Crystal & Symmetry & Case & Method & Remark & Result \\
\hline
4H-CSi & No. 186 & F dopant on a C site, at the k site of the C sublattice, magnetization 0 μB (charge state +3) and 1 μB (charge state +2), metastable geometry in charge state +3 & HSE06 & one charge is never the lowest (negative U); such barriers missed their lab check, and real ones can be far lower & Eb,p (classical, CC diagram, q = +2 before capture) 0.15 eV; Marcus barrier for valence-band hole capture by the +2 charge state 0.23 eV \\
baddeleyite-type HfO₂ & - & As dopant on a Hf site, total spin moment of 1 μB in the -4 charge state and 0 μB in the -5 charge state & HSE06 & it has rearranged away from the named sites; one charge is never the lowest (negative U); such barriers missed their lab check, and real ones can be far lower & classical electron-capture energy barrier from the crossing of the configuration-coordinate curves, initial charge -4 0.02 eV; Marcus barrier for conduction-band electron capture by the -4 charge state 0.02 eV \\
α-Al2O3 & R-3c & P on Al's site, net spin 0 μB at charge -2 and 1 μB at charge -3 & HISS & one charge is never the lowest (negative U); the carrier changes its orbital on the way; from an extrapolated curve; such barriers missed their lab check, and real ones can be far lower & classical electron-capture energy barrier from the crossing of the configuration-coordinate curves, initial charge -2 0.10 eV \\
GaN & - & H interstitial, total spin moment of 1 μB in the 0 charge state and 0 μB in the -1 charge state & HSE06 & one charge is never the lowest (negative U); such barriers missed their lab check, and real ones can be far lower & classical electron-capture energy barrier from the crossing of the configuration-coordinate curves, initial charge 0 0.00 eV; Marcus barrier for conduction-band electron capture by the 0 charge state 0.01 eV; Eb,p (classical, CC diagram, q = -1 before capture) 0.65 eV; Marcus barrier for valence-band hole capture by the -1 charge state 0.28 eV \\
low quartz (O₂Si) & - & Y dopant on a Si site, total spin moment of 2 μB in the +1 charge state and 1 μB in the 0 charge state & DD-r2SCAN & it has rearranged away from the named sites; the same atoms are lower as another defect; from an extrapolated curve; such barriers missed their lab check, and real ones can be far lower & Eb,p (classical, CC diagram, q = 0 before capture) 0.22 eV \\
β-N₄Si₃ & - & native Si interstitial, total spin moment of 0 μB in the -2 charge state and 1 μB in the -3 charge state & r²SCAN & a lower electronic state was found; the carrier changes its orbital on the way; one vibration describes it poorly; from an extrapolated curve; such barriers missed their lab check, and real ones can be far lower & classical electron-capture energy barrier from the crossing of the configuration-coordinate curves, initial charge -2 0.05 eV \\
AsGa & - & Ir interstitial, overall spin moment 2 μB when the defect charge is +1, 1 μB when it is 0, metastable arrangement when it is +1 & r²SCAN & the spin is unsure; from an extrapolated curve; such barriers missed their lab check, and real ones can be far lower & Eb,p (classical, CC diagram, q = 0 before capture) 0.00 eV; Marcus barrier for valence-band hole capture by the 0 charge state 0.00 eV \\
HfZrO4 & Pc & Mg on Hf's site, net spin 1 μB at charge -1 and 0 μB at charge -2 & r²SCAN & one charge is never the lowest (negative U); the host also self-traps holes; from an extrapolated curve; such barriers missed their lab check, and real ones can be far lower & Eb,p (classical, CC diagram, q = -2 before capture) 0.06 eV; Marcus barrier for valence-band hole capture by the -2 charge state 0.09 eV \\
GaInO₄Zn & No. 10 & vacancy-vacancy pair (V(O)–V(Zn)), cation-ordered structure, O site coordinated by 2 Ga + 2 Zn, average distance 1.99 Å, total magnetic moment 0 μB for q = +2 and 1 μB for q = +1, metastable configuration for q = +1 & DD-r2SCAN & one charge is never the lowest (negative U); from an extrapolated curve; such barriers missed their lab check, and real ones can be far lower & classical electron-capture energy barrier from the crossing of the configuration-coordinate curves, initial charge +2 0.08 eV; Marcus barrier for conduction-band electron capture by the +2 charge state 0.11 eV; Marcus barrier for valence-band hole capture by the +1 charge state 0.94 eV \\
monoclinic O₂Zr & - & Os dopant on a Zr site, total spin moment of 3 μB in the +1 charge state and 2 μB in the 0 charge state & DD-r2SCAN & from an extrapolated curve; such barriers missed their lab check, and real ones can be far lower & classical electron-capture energy barrier from the crossing of the configuration-coordinate curves, initial charge +1 1.27 eV \\
Si & - & Sb-N pair (Sb(Si)–Nᵢ), total spin moment of 1 μB in the +1 charge state and 0 μB in the 0 charge state & HSE06 & such barriers missed their lab check, and real ones can be far lower & Eb,p (classical, CC diagram, q = 0 before capture) 0.00 eV; Marcus barrier for valence-band hole capture by the 0 charge state 0.00 eV \\
bixbyite In2O3 & Ia-3 & vanadium (V, which isn't a vacancy) on In's site, on the In site with 6 O neighbours at a mean 2.19 Å, net spin 0 μB at charge +2 and 1 μB at charge +1 & HSE06 & the host also self-traps holes; such barriers missed their lab check, and real ones can be far lower & Eb,p (classical, CC diagram, q = +1 before capture) 0.10 eV; Marcus barrier for valence-band hole capture by the +1 charge state 0.05 eV \\